First-principles data

A-La2O3 by HSE06@PBE → computed bandgap energy 5.7 eV [experiment: band gap 6.0 eV (indirect, approximate)]
ZnCd5S5Se (P3m1, trigonal), 0.5 GPa by PBE → relative change in volume ΔV/V_0 -0.924 %
Mo3WSe2Te6 (P3m1, trigonal) by rVV10 → volume 25 Å³/atom
Cu3AgRh2 (Pm, monoclinic) by LDA → computed bandgap energy 0.0 eV
simple cubic Sn, 1 GPa by r²SCAN → Hill shear modulus 17.32 GPa, Young's modulus (Voigt–Reuss–Hill average) 47.23 GPa, c11 133.8 GPa, c12 19.55 GPa, c44 5.44 GPa, Poisson's ratio (Voigt–Reuss–Hill average) 0.363 [experiment: Sn (I41/amd) at ambient pressure: shear modulus 19 GPa (single crystal), Young's modulus 44.3 GPa (298 K), Poisson's ratio 0.33 (293 K, annealed)]
PbO, 2D sheet by PBE → mean nearest-neighbour (NN) spacing 2.348 Å, vertical height h between the lowest and highest atoms 2.388 Å, cell parameter a 4.045 Å, average Pb-site bond length (4 nearest neighbors) 2.348 Å
Al2Ta3C3Si2 (R3m, rhombohedral), ε_biax = +1.5% in the (10-10) plane, all other strains zero by LDA → D(E) averaged from about 0.2 eV below to about 0.2 eV above E_F 0.235 states/eV per atom
Nb5TaAs2P4 (Imm2, orthorhombic), uniaxial strain ∥ [001]: -0.5% by PBEsol → D(E) averaged from about 0.4 eV below to about 0.4 eV above E_F 0.261 states/eV per atom, total energy per atom referenced to zero strain 0.320 meV/atom, uniaxial stress (+ tensile, − compressive) -1.024 GPa
ScSbSeTe2, 2D sheet, both in-plane lattice constants changed by +1.2% by PBEsol → minimum optical phonon frequency ω_min at the Γ point (imaginary modes negative) 47.34 cm-1
Si5C2Ge3 (I-4m2) by PBEsol → cell parameter a 3.579 Å, length of lattice vector c 25.14 Å, crystallographic density D_x 3.944 g/cc, mean nearest-neighbour (NN) spacing 2.162 Å
Zn2MgO3 (Imm2, orthorhombic), ε_biax = +3% in the (001) plane, all other strains zero by SevenNet-l3i5 (machine-learned potential) → total energy per atom referenced to zero strain 17.11 meV/atom, half-trace of the in-plane stress tensor (compression negative) 6.955 GPa
AuSbO2 (P4mm) by r²SCAN+D3(BJ) → computed direct gap E_g,dir 0.877 eV
Zn2CdTe3 (P3m1, trigonal) by PBE → c13 23.63 GPa, c33 76.35 GPa, c44 16.05 GPa, Poisson's ratio (Voigt–Reuss–Hill average) 0.300, longitudinal sound velocity v_l (polycrystalline) 3.427 km/s, transverse sound velocity v_t of the polycrystalline aggregate 1.833 km/s
CaCu5-type Cu5Sr (P6/mmm, hexagonal), biaxially strained by +4.5% in the (0001) plane by PBE → D(E) averaged from about 0.2 eV below to about 0.2 eV above E_F 0.414 states/eV per atom, total energy per atom referenced to zero strain 21.16 meV/atom, half-trace of the in-plane stress tensor (compression negative) 4.469 GPa
GeVCSn (R3m) by rev-vdW-DF2 → formation enthalpy 0.4 eV atom⁻¹
Ga3AlCdMgS8 (R3m, rhombohedral) by LDA → hole effective mass m_h* harmonically averaged over directions 0.782 mₑ
Ru2SrBaO6 (Amm2, orthorhombic), uniaxial strain ∥ [100]: +1% by PBE → cell parameter a 7.607 Å, lattice parameter b 3.276 Å, length of lattice vector c 10.41 Å, crystallographic density D_x 6.695 g/cc, mean nearest-neighbour (NN) spacing 2.135 Å, minimum first-shell coordination distance d_min of O 1.965 Å
ZnMgO2 (P3m1, trigonal), biaxially strained by +3.6% in the (0001) plane by PBE → volume 13 Å³/atom
Ru3Si2 (P-6m2, hexagonal) by LDA → computed bandgap energy 0.0 eV
Mg3Zn4S2Se5 (R3m), +2.25% shear strain between [1-100] and [0001] by PET-OMAD-S (machine-learned potential) → total energy per atom referenced to zero strain 0.625 meV/atom, shear stress τ 0.385 GPa
MgCdPI (P3m1) by r²SCAN+D3(BJ) (remark: doubtful) → hole effective mass m_h* harmonically averaged over directions 0.186 mₑ
Al3PAs2 (I-4m2, tetragonal) by GW (G0W0 from PBE) → computed bandgap energy 2.1 eV
Al2YTiO6 (R32, rhombohedral) by SevenNet-l3i5 (machine-learned potential) → minimum optical phonon frequency ω_min at the Γ point (imaginary modes negative) -251.5 cm-1
rutile SnO2 (P4_2/mnm, tetragonal), ε_biax = +2% in the (001) plane, all other strains zero by PBE (remark: doubtful) → total energy per atom referenced to zero strain 9.599 meV/atom
Al2GaYO6 (R3, rhombohedral) by PBEsol → crystallographic density D_x 5.118 g/cc, mean nearest-neighbour (NN) spacing 1.933 Å, cell parameter a 5.104 Å, length of lattice vector c 13.31 Å, average Y-site bond length (6 nearest neighbors) 2.283 Å
TiO2 (P4_2/nmc, tetragonal) by r²SCAN (remark: doubtful: the cell is unstable against strain in DFT) → c11 275.8 GPa, c12 363.8 GPa, c13 66.06 GPa, c33 171.9 GPa, c44 -144.1 GPa
Pb4S2SeTe (I-4m2, tetragonal) by PBE → volume 30 Å³/atom
NiCo5Fe2 (P4/mmm, tetragonal), uniaxial strain ∥ [001]: -2% by EAM (force field) → volume 11 Å³/atom
Al2NiLi (Fm-3m, cubic), 8 GPa by WC (remark: without LO-TO splitting) → top zone-centre optical mode 522 cm-1
Ga3TeSeS, 2D sheet, both in-plane lattice constants changed by +0.75% by PBE → computed bandgap energy 1.6 eV
CaY2Se4 (Fd-3m, cubic) by PBEsol → c44 18.03 GPa, Poisson's ratio (Voigt–Reuss–Hill average) 0.415
Cs3As (Fm-3m, cubic), 2 GPa by r²SCAN+SOC → bulk modulus 23 GPa